Calculated properties

When TiI₂ adsorbed on Ti₅Si₃(0001) exposing both Si and Ti atoms is calculated with rev-vdW-DF2 (remark: some starts fell apart, so it may be short-lived), the adsorbate net charge from Bader charge analysis is 0.03 e, the work function change upon adsorption at one adsorbate per 1.44 nm² is 0.11 eV and the top harmonic vibrational frequency of the adsorbed species is 226 cm⁻¹.
When an O atom (bonded to 3 In and 1 Ga; to 2 In and 1 Ga without the defect; 2.48 Å from the defect) at interstitial H (charge -1; as a hydroxyl; nearest metals Ga at 2.4 Å, In at 2.7 Å, Ga at 2.7 Å, In at 2.9 Å and Ga at 3.2 Å) in a-InGaZnO₄ obtained at a quenching rate of 3 K ps⁻¹ is calculated with LAK on r²SCAN geometries (remark: such values missed their lab check; a learned potential made the glass; it may ionize in a larger cell; metals trap two of the electrons, and in HSE06 such forms are almost never as stable as charge +1), the nuclear quadrupole coupling constant C_Q of ¹⁷O is -2.90 MHz.
We ran ωB97M-V//ωB97X-D3(BJ) on the gas-phase dissociative electron attachment e⁻ + ZnEt(NHtBu) → ZnEt⁻ + NHtBu (remark: not checked against measurements) and found that its thermochemical onset at 0 K is 2.55 eV.
We ran r²SCAN+rVV10 on the reaction C5H7O2* + H2O → Hacac + OH* at a full inhibitor layer of acetylacetone (enol) (bound by Hacac + OH* → C5H7O2* + H2O; 2.8 per nm²) on wurtzite CoO(0001) with 5.7 bridging OH per nm² (a model of cobalt's native oxide) (1.40 nm² cell) (remark: the saddle may be that of another motion) and found that its dTS(H–O) of the bond formed in the reaction is 0.99 Å, its dTS(O–Co) of the bond formed in the reaction is 2.23 Å, its dTS(O–H) of the bond cleaved in the reaction is 2.48 Å, its smallest of the 3 scissile oxygen–cobalt bond distances at the transition state is 2.12 Å, its longest oxygen–cobalt distance in the transition state among the 3 such bonds broken in the reaction is 3.22 Å and its lower bound for the imaginary normal-mode frequency of the first-order saddle point is 65 cm⁻¹.
We ran r²SCAN+rVV10 on tetragonal (P42/nmc) Hf0.5Zr0.5O2 with Y on 12.5% of the cation sites and compensating vacancies on 3.12% of the O sites (clamped to the polar phase's (111) plane at +2% biaxial strain, in its own lowest orientation, one quasi-random Hf14Zr14Y4O62 cell) (remark: the tetragonal cell is distorted, and is tetragonal only on average) and found that its cell volume normalised by the number of cation sites is 34.36 Å^3 and its in-plane film stress, averaged over the two in-plane directions (tensile > 0) is 4.2 GPa.
We ran HSE06 on r²SCAN+rVV10 geometries on polar orthorhombic HfO₂ (space group 29) with cation-site In at 18.8% and compensating O vacancies on 4.69% of the O sublattice (mechanically free, single SQS configuration Hf₂₆In₆O₆₁, uniform polarization flip, spacer layers turn polar and polar layers turn into spacers) and found that its theoretical band-gap energy (at the transition state) is 4.43 eV.
We ran DFT (r2SCAN) on the Ti interstitial in β-N₄Si₃ (lowest-energy structure on the migration pathway) (remark: the supercell may bias an open shell's anisotropy; not checked against measurements) and found that its lowest principal value of the force dipole tensor at defect charge q = +2, Fermi level at the top of the valence band (positive when it dilates the crystal) is 1.9 eV, its second-largest principal value of the elastic dipole tensor Pij at q = +2 with the Fermi level at the valence band edge (positive sign for expansion) is 5.8 eV and its maximum eigenvalue of the elastic dipole tensor Pij for q = +2 and EF = E_VBM (positive = expansive) is 5.8 eV.
When methanesulfonic acid adsorbed on methylated a-SiO₂ (SiOCH model) with 2.8 Si-CH₃ and 1.4 OH per nm² (1.45 nm² periodic slab model) is calculated with transition-state theory on HSE06-D3(BJ)//r²SCAN+rVV10 (remark: not checked against measurements; one patch of a glass that a learned potential made; the slab may have a lower form), the activation energy for molecular desorption from the Arrhenius equation at 250 °C is 0.96 eV, the log10 of the first-order rate constant for molecular desorption in s⁻¹ at 150 °C is 6.3, the log10 of the first-order rate constant for molecular desorption in s⁻¹ at 250 °C is 8.5, the log10 of the first-order rate constant for molecular desorption in s⁻¹ at 350 °C is 9.9 and the log10 of the first-order rate constant for molecular desorption in s⁻¹ at 450 °C is 11.0.
We ran rev-vdW-DF2 on Al(N(CH3)2)3 adsorbed on Al-terminated Al3Ti(110) (remark: this method missed its lab check) and found that its ΔE_ads (negative for stable adsorption) is -2.68 eV and its formation energy ΔEf with respect to solid aluminum and gaseous CH₄, NH₃ and H₂ is 2.30 eV.
We ran hybrid DFT (HSE06) on Gd-substituted wurtzite GaN (16.7% cation-site substitution) (cell and ions relaxed to zero stress, single Ga₄₀Gd₈N₄₈ SQS cell) (remark: not checked against measurements) and found that its κ⊥ (static, perpendicular to c, fixed strain) is 10.46 and its low-frequency dielectric constant for E ∥ c, clamped cell is 12.34.
When rocksalt AlN co-doped with 4.17% Hf on the cation sublattice and 4.17% C on the anion sublattice (cell and ions relaxed to zero stress, single Al₄₆Hf₂C₂N₄₆ SQS cell) is calculated with r²SCAN+rVV10, the effective coordination number of carbon is 5.9 and the mean bond length of carbon atoms is 2.042 Å.
When the N interstitial complexed with the N interstitial in Si (charge 0, atom: Si with 2 N at 1.73 to 1.76 Å and 3 Si at 2.31 to 2.48 Å, 1.7 Å from the defect) is calculated with PBEsol ΔSCF on r²SCAN geometries (remark: such values missed their lab check; one k-point can split like atoms by about 0.3 eV; the frozen core may make Si's shifts 10 to 20% too large; r2SCAN's shift here is within 25% of that measured for like bonds), the EB(Si 2p) − EB(Si 2p, perfect crystal) is 0.79 eV.
We ran PBEsol on r²SCAN+rVV10 geometries on a shorted capacitor of tetragonal (P4mm) BaTiO3 (001) between Ag(001) electrodes (16 cation planes thick, ending in TiO2 below and BaO above, fcc Ag strained to fit the film, abrupt single-domain model, polarized toward the top interface) (remark: the same calculation in HSE06 missed its lab check; carriers spilled into the film in r2SCAN+rVV10, so barriers and fields reflect a pinned band edge, not the interface) and found that its n-type Schottky barrier with polarisation pointing away from the interface is -0.11 eV, its n-type Schottky barrier with polarisation pointing towards the interface is -0.11 eV, its hole Schottky barrier height with polarization pointing away from the interface is 1.94 eV and its EF − EV at the interface that the polarisation points towards is 1.93 eV.
We ran transition-state theory on optB88-vdW//r²SCAN+rVV10 on MoOCl4 adsorbed on Cu₂O(100) with bridging OH at an areal density of 5.6/nm², standing in for copper's native oxide (1.43 nm² periodic slab model) (remark: not checked against measurements; an electron probably moves on adsorption) and found that its activation energy for molecular desorption from the Arrhenius equation at 250 °C is 2.23 eV, its log10 of the first-order rate constant for molecular desorption in s⁻¹ at 150 °C is -9.5, its log10 of the first-order rate constant for molecular desorption in s⁻¹ at 250 °C is -4.4, its log10 of the first-order rate constant for molecular desorption in s⁻¹ at 350 °C is -1.0 and its log10 of the first-order rate constant for molecular desorption in s⁻¹ at 450 °C is 1.5.
We ran scalar-relativistic r²SCAN on a single gas-phase pair of neutral V and Hg atoms (classical trajectories on the repulsive branch of the lowest potential curve found, Hg impinging on stationary V, laboratory impact energy) (remark: not checked against measurements) and found that its Sn(E = 494 eV) is 736 eV Å², its Sn(E = 1481 eV) is 1370 eV Å², its Sn(E = 4938 eV) is 2550 eV Å² and its Sn(E = 14813 eV) is 4140 eV Å².
We ran DD-PBE0 on HSE06 geometries on In on Zn's site next to a vacancy of Zn in wurtzite ZnO (space group P63mc) (charge +1, spin 1, about Cs symmetry, nucleus: Zn with 4 O at 1.93 to 2.02 Å, 2.02 Å from the atom with the most spin, mean of 2 alike) (remark: the isotropic part lacks core polarization) and found that its ⁶⁷Zn Fermi contact parameter a is -8.99 MHz and its ⁶⁷Zn anisotropic hyperfine constant b (A∥ = a + 2b) is 1.13 MHz.
We ran HSE06 on r²SCAN+rVV10 geometries on a parallel bilayer of BN in Ab Bc stacking (under a vertical pressure of 0.5 GPa, sites lettered from the bottom, anions in capitals) (remark: not checked against measurements; the conduction edge is a shallow state that may depend on the vacuum's width) and found that its theoretical band-gap energy is 5.76 eV.
We ran optB88-vdW//rev-vdW-DF2 on the bond-breaking step MoBr₄* → MoBr₃* + Br* on nitrogen-precovered molybdenum (110), 8.0 N nm⁻² (periodic surface cell of 1.12 square nanometres) (remark: this method puts whole depositions too far uphill; the layer rearranges into a higher form than its reference, and a lower one may exist; an adsorbed state may be short-lived; it may split as it lands) and found that its energy of reaction with all species adsorbed separately is -0.22 eV.
When [Ni(H₂O)₆]²⁺(aq) + CH₄N₂S(aq) ⇌ [Ni(CH₄N₂S)(H₂O)₅]²⁺(aq) + H₂O (ligand, in any protonation state: thiourea) is calculated with ωB97M-V/C-PCM//B3LYP-D4 with no outer waters (remark: the same calculation in ωB97M-V/SMD missed its lab check), the log stability constant (log₁₀ K) at 25 °C is 0.7.
We ran r²SCAN+rVV10 on an S atom (bonded to H and C, and to Ti of the surface) of intact adsorbed EtSH on bare (001) surface of C54-TiSi₂ (surface concentration Γ = 0.64 nm⁻²) (remark: the thin slab distorts; the surface is metastable, as it has a lower form) and found that its d(S–H) is 1.35 Å, its d(S–C) is 1.84 Å, its bond length between adsorbate S and surface Ti is 2.56 Å and its perpendicular height above the outermost heavy atom of the adsorbate-free substrate is 2.6 Å.
We ran scalar-relativistic Hartree-Fock on a single gas-phase pair of neutral O and Pt atoms (lowest electronic state found, relative to the separated-atom limit) (remark: not checked against measurements; lacks spin-orbit coupling, which matters here) and found that its pair interaction energy at an interatomic distance of 0.8 Å is 160.5 eV, its pair interaction energy at an interatomic distance of 0.9 Å is 93.94 eV, its pair interaction energy at an interatomic distance of 1 Å is 55.36 eV, its pair interaction energy at an interatomic distance of 1.1 Å is 31.92 eV, its pair interaction energy at an interatomic distance of 1.2 Å is 17.53 eV and its pair interaction energy at an interatomic distance of 1.3 Å is 8.915 eV.
We ran scalar-relativistic MP2 on a single gas-phase pair of neutral Co and Os atoms (lowest electronic state found, relative to the separated-atom limit) (remark: not checked against measurements; lacks spin-orbit coupling, which matters here; far from CCSD(T), as second order isn't enough) and found that its pair interaction energy at an interatomic distance of 1.3 Å is 23.72 eV, its pair interaction energy at an interatomic distance of 1.4 Å is 11.39 eV and its pair interaction energy at an interatomic distance of 1.5 Å is 4.285 eV.
When Zn(C₂H₅) on the (111) surface of copper is calculated with rev-vdW-DF2, the adsorbate net charge from Bader charge analysis is 0.21 e, the work function change upon adsorption at one adsorbate per 0.9 nm² is -0.24 eV and the top harmonic vibrational frequency of the adsorbed species is 3003 cm⁻¹.
We ran rev-vdW-DF2 on the reaction Rh(acac)(CO)* → Rh(acac)* + CO* on Rh(111) (acac: acetylacetonate) (remark: this method puts whole depositions too far uphill) and found that its energy of reaction with all species adsorbed separately is 0.49 eV.
When an In atom (bonded to 5 O; 2.70 Å from the defect) at interstitial H (charge -1; as H on metal; nearest metals Ga at 1.6 Å, Zn at 2.4 Å, In at 2.7 Å, In at 3.3 Å and In at 3.3 Å) in amorphous oxide with a metal composition of In:Ga:Zn = 2:1:1 is calculated with DFT (r2SCAN) (remark: such values missed their lab check, which had only other elements; a learned potential made the glass; usually not the lowest form at this charge), the ¹¹⁵In quadrupolar coupling constant C_Q is -242 MHz and the asymmetry parameter η of the electric field gradient tensor is 0.81.
When As on N's site next to As on N's site in wurtzite GaN (space group P63mc) (charge +2) is calculated with DFT (r2SCAN), the q_Bader(Ga) averaged over 2 atoms 3.6 Å from the defect center is 1.47 e, the q_Bader(N) averaged over 2 atoms 3.7 Å from the defect center is -1.60 e and the q_Bader(N) averaged over 2 atoms 4.7 Å from the defect center is -1.58 e.
We ran hybrid DFT (HSE06) on H on O's site in a stack of monoclinic ZrO₂(010) between TiN(001) electrodes (1.8 Å from the outermost atomic plane of the electrode at interface 1, coordinated by 1 Ti and 2 Zr, 9.2×10¹³ cm⁻²) (remark: one site in one model; not checked against measurements) and found that its defect formation energy at the electrode Fermi level, referenced to H₂ and O₂ molecules is 4.94 eV.
We ran PBE0-D3(BJ)/SMD//B3LYP-D4 with 12 explicit outer waters on the aqueous half-reaction [Co(NH3)2(H2O)4]³⁺ + e⁻ ⇌ [Co(NH3)2(H2O)4]²⁺ (remark: the method's mean absolute error on like measurements is 0.19 V) and found that its standard potential E° vs. SHE is 1.56 V.
We ran scalar-relativistic Hartree-Fock on a single gas-phase pair of neutral Ga and Sn atoms (lowest electronic state found, relative to the separated-atom limit) (remark: not checked against measurements) and found that its pair interaction energy at an interatomic distance of 1.3 Å is 45.59 eV, its pair interaction energy at an interatomic distance of 1.4 Å is 30.18 eV, its pair interaction energy at an interatomic distance of 1.5 Å is 20.20 eV, its pair interaction energy at an interatomic distance of 1.6 Å is 13.59 eV, its pair interaction energy at an interatomic distance of 1.8 Å is 6.066 eV and its pair interaction energy at an interatomic distance of 2 Å is 2.000 eV.
When the band of the symmetric Si-H stretch of SiH2 bonded to two Si (one mode per cell) at the reacting site after the step Si2H6(g) → Si2H5* + H* (at the two atoms of one dimer (bare Si and bare Si)) on clean Si0.25Ge0.75(001)-2×1 (slab model with a cell area of 2.5 nm²) is calculated with rev-vdW-DF2 (remark: not checked against measurements; the product may have lower forms), the IR intensity per cell with the field normal to the surface is 24 km/mol.
When gaseous GaMe3(SMe2) (name: (dimethyl sulfide)trimethylgallium) is calculated with ωB97M-V//ωB97X-D3(BJ), the ΔE_relax (cation, neutral geometry → cation geometry) is -1.06 eV.
When Li at the Ga position in beta-Ga₂O₃ (Ga site, CN = 4 (O), d_avg = 1.84 Å, M = 2 μB (q = 0), 1 μB (q = -1)) is calculated with hybrid DFT (HSE06) (remark: the carrier changes its orbital on the way; such barriers missed their lab check, and real ones can be far lower), the activation barrier for capture of an electron at charge 0, Marcus model is 0.68 eV.